Simulation summary

Crystal & Space group & System & Method & Remark & Result \\
\hline
(111)-oriented SrF₂ surface & - & top Sr atom (originally bonded to 7 F) carrying 2 HCOO (the surface has 2 F fewer), 1.29 nm² slab cell & r2SCAN+rVV10 & - & Bader charge on Sr 1.71 e; total ligand charge from Bader analysis -1.72 e; Sr atom outward displacement 0.04 Å; shortest strontium–surface bond length 2.43 Å; N_b(Sr–surface), remaining 5 \\
α-cristobalite SiO₂(101) with a single-silanol density of 4.9 nm⁻² & - & band of the Si-O stretch of OH bonded to Si (mixed with the bend of OH bonded to Si; motion of the slab's own bonds; the lower in wavenumber of 2 such; 2 modes per cell) at the reacting site before the step O-SiMe3* + SiH2Cl2 → O-SiH2Cl* + SiMe3Cl (earlier: SiMe3(NMe2) binds at O-H and loses NMe2 as HNMe2), 1.6 nm² per periodic cell & DFT (PBEsol) & not checked against measurements; rough, from few k-points & infrared intensity per cell, sum of the two in-plane polarizations 300 km/mol \\
bare Ni(111) & - & C atom (in C6H5CoO; bonded to H, 2 C and Co; one of 5 alike) of the adsorbed product of the step CoCp(CO)2 → Co(C5H5)(CO)* + CO*, coverage 1.20 per nm² & r2SCAN ΔSCF on r2SCAN+rVV10 geometries & not checked against measurements; the product may have lower forms & core-level C 1s binding-energy shift (relative to C bonded to H, 2 C and Co in gaseous CoCp(CO)2, after adding the adsorbate-free surface's work function) -1.96 eV; initial-state part of the C 1s shift (relative to C bonded to H, 2 C and Co in gaseous CoCp(CO)2, after adding the adsorbate-free surface's work function) 0.38 eV; final-state (screening) part of the C 1s shift (relative to C bonded to H, 2 C and Co in gaseous CoCp(CO)2, after adding the adsorbate-free surface's work function) -2.34 eV \\
pristine (111) facet of Rh & - & ordered monolayer of the carboxylic acid C13H23F3O2 (R-COOH → RCOO* + ½ H2, R = 12,12,12-trifluorododecyl), packing density 4.02 molecules/nm², 1 per supercell & optB88-vdW on rev-vdW-DF2 geometries & not checked against measurements & reaction energy per molecule relative to the uncoated surface and gas-phase molecules (negative = favorable) -2.39 eV \\
SiH₃CH₃* → SiH₂CH₃* + H* step on Si-terminated t-MoSi₂(112) at a C₆H₆ precoverage of 1.8 nm⁻² & - & slab cell with a surface area of 1.65 nm² & r2SCAN+rVV10//rev-vdW-DF2 & the same calculation in rev-vdW-DF2 missed its lab check on clean surfaces' barriers; any barrier to entering the layer is left out & transition-state energy relative to the gas-phase reactant 0.17 eV \\
hexagonal La₂O₃(0001) hydroxylated to 10.0 OH groups/nm² & - & reacted acetic acid (split into C2H3O2 (on La) and H (on O)), adsorbed at an areal density of 0.83/nm² & r2SCAN on r2SCAN+rVV10 geometries & one of several forms of this termination; the surface is metastable, as it has a lower form; other products may be lower & change in the vacuum energy level from the adsorbate-free to the adsorbate-covered surface 0.41 eV \\
aqueous cleavage of the Zn-O bond of Zn(OH)(H2O)2-OIn(OH)2(H2O) (a cluster model of an oxide of In, Ga, Zn or Sn, such as IGZO or ITO) by water & - & microsolvated by 3 additional waters, hydrolysis in pure water & ωB97M-V/C-PCM//B3LYP-D4 & this method missed its lab check; the metal has fewer neighbors than in many solids, so may react far more easily than its film; the metal may hold too few waters; ωB97M-V's barriers on metals are below measured ones; forms with a further bridge, which can be much lower, were left out & Gibbs energy of activation at 25 °C taken as the largest increase from the reactants or any preceding minimum 40.0 kJ/mol; log10 of the per-bond transition state theory rate in s⁻¹ at 25 °C in pure H2O 5.8 \\
ordered Hf₀.₅Zr₀.₅O₂ & Pc & W-C pair (W_{Hf}–C_{O}), polar orthorhombic phase, Hf and Zr in alternate (001) planes, charge -1, spin 1/2, on the O site with 1 Hf and 2 Zr at a mean 2.11 Å, about C1 symmetry, nucleus: Zr with 6 O at 2.05 to 2.25 Å and 1 C at 2.22 Å, 3.17 Å from the atom with the most spin & hybrid DFT (HSE06) & not checked against measurements & quadrupole interaction constant eQV_zz/h for zirconium-91 31.9 MHz; nuclear quadrupole coupling asymmetry η 0.71 \\